First-principles data

When Ca2PdGe (space group #11) is calculated with r2SCAN, the interband ε_2 at 3 eV is 9.1 and the interband ε_2 at 5 eV is 4.9.
We ran r2SCAN on FeCo2AuN (space group #123) and found that its interband ε_2 at 3 eV is 13 and its interband ε_2 at 5 eV is 12.
When Ca2Ag3InAl4 (space group #115) is calculated with r2SCAN, the interband ε_2 at 0.5 eV is 84, the interband ε_2 at 0.75 eV is 33, the interband ε_2 at 1 eV is 18, the interband ε_2 at 1.25 eV is 13, the interband ε_2 at 1.5 eV is 13 and the interband ε_2 at 2 eV is 14.
We ran r2SCAN on FrAuTl2 (space group #63) and found that its interband ε_2 at 3 eV is 10 and its interband ε_2 at 5 eV is 3.5.
We ran r2SCAN on Rh5Ir (space group #65) and found that its interband ε_2 at 3 eV is 16 and its interband ε_2 at 5 eV is 3.9.
When Sc3Rh2 (space group #123) is calculated with r2SCAN, the interband ε_2 at 3 eV is 7.5 and the interband ε_2 at 5 eV is 10.
When Eu5In2Sb6 (space group #55) is calculated with r²SCAN+rVV10, the interband ε_2 at 3 eV is 17 and the interband ε_2 at 5 eV is 8.0.
We ran r2SCAN on AgZnGa (space group #12) and found that its interband ε_2 at 0.5 eV is 78, its interband ε_2 at 0.75 eV is 72, its interband ε_2 at 1 eV is 50, its interband ε_2 at 1.25 eV is 32, its interband ε_2 at 1.5 eV is 24 and its interband ε_2 at 2 eV is 18.
When ScNiCuGa (space group #216) is calculated with r2SCAN, the interband ε_2 at 0.5 eV is 64, the interband ε_2 at 0.75 eV is 34, the interband ε_2 at 1 eV is 19, the interband ε_2 at 1.25 eV is 33, the interband ε_2 at 1.5 eV is 21 and the interband ε_2 at 2 eV is 15.
When Nowotny phase Nb5Si3N is calculated with r2SCAN, the interband ε_2 at 3 eV is 15 and the interband ε_2 at 5 eV is 13.
We ran r2SCAN on TbTiGe (space group P4/nmm) and found that its interband ε_2 at 0.5 eV is 15, its interband ε_2 at 0.75 eV is 16, its interband ε_2 at 1 eV is 16, its interband ε_2 at 1.25 eV is 22, its interband ε_2 at 1.5 eV is 17 and its interband ε_2 at 2 eV is 19.
When Cu6In (space group R-3) is calculated with r2SCAN, the interband ε_2 at 0.5 eV is 98, the interband ε_2 at 0.75 eV is 28, the interband ε_2 at 1 eV is 16, the interband ε_2 at 1.25 eV is 9.4, the interband ε_2 at 1.5 eV is 5.7 and the interband ε_2 at 2 eV is 5.5.